Calculated properties

Hf2N2O (C2/c), -2% biaxial strain in the (001) plane | DFT (PBEsol) (remark: doubtful) | orientationally averaged effective hole mass (harmonic average): 0.669 m₀
ZnTiWO6 (#8), -1% uniaxial strain along [100] | DFT (LDA) | V/N: 11 Å³/atom
KTaO3 (Pm-3m), +1% biaxial strain in the (001) plane | DFT (PBE) | density: 6.697 g cm⁻³ | avg. NN distance r_NN: 2.188 angstrom | shortest bond length from Ta to its first coordination sphere: 2.007 angstrom | largest Ta–ligand distance in the first coordination shell: 2.034 angstrom | strain component in the direction normal to (001): -0.352 % [expt.: unstrained KTaO3 (cubic perovskite, Pm-3m): density 7.012 g/cm³]
ordered Sn0.5Si0.5O2 (#5), -2.4% biaxial strain in the (010) plane | DFT (PBE) | largest Si–ligand distance in the first coordination shell: 1.633 angstrom | strain component in the direction normal to (010): 1.117 %